First-principles data

Pb substituting for Al in TaFe2Al [P4/mmm] (1 in 8) was studied in DFT (PBEsol), where its substitutional energy equals 3.09 eV.

Within optB86b-vdW, Ta substituting for Mo in A15 Mo3Sn [Pm-3n] (1 in 24) (remark: doubtful: it includes the strain energy of another functional's geometry) is found to have a substitutional energy of -0.37 eV.

Within r2SCAN meta-GGA, As substituting for Ru in CsCl-type RuSi [Pm-3m] (1 in 16) is found to have a substitutional energy of 5.50 eV.

Cu substituting for Zn (3-fold site) in Ca3RhZn3 [P-1] (1 in 12) was studied in DFT (PBEsol), where its substitutional energy equals 0.71 eV.

Within r2SCAN meta-GGA, Te substituting for Sb in Sc4AsSbBi2 [P2/m] (1 in 4) is found to have a substitutional energy of -0.62 eV.

Within r2SCAN+rVV10, substitutional Zn on the Mn site in intermetallic V6MnIn [Pm-3, No. 200] (1-in-4 replacement) is found to have a substitutional energy of -0.11 eV.

Within MACE-MPA-0 (machine-learned potential), Ge substituting for As in Sr2Ni2As2N [C2/m] (1 in 8) is found to have a substitutional energy of 0.49 eV.

Within r2SCAN meta-GGA, substitutional Sn on the In site (site 2 of 2) in In3AlAs4 (indium aluminum arsenide) [R-3m, No. 166] (1-in-12 replacement) is found to have a substitutional energy of 0.12 eV.